First-principles data

Task: estimate the r2SCAN meta-GGA result for O trapped at a vacancy of Nb in NbN [P-6m2, #187] (O coordinated by 2 Nb and 4 N) (remark: not checked against measurements).
Answer: binding energy of interstitial oxygen to the vacancy excluding ZPE (positive for attraction) 0.82 eV and E_b of interstitial O to the vacancy (with ZPE, E_b > 0 for attraction) 0.85 eV

Q: What does PBEsol on rescaled r²SCAN geometries give for O trapped at a vacancy in Re [P6_3/mmc, #194] (O at a site neighboring 3 Re) (remark: not checked against measurements)?
A: The binding energy of interstitial oxygen to the vacancy excluding ZPE (positive for attraction) is 2.28 eV and the O–vacancy binding energy (relative to interstitial O, positive for attraction, with r2SCAN ZPE correction) is 2.32 eV.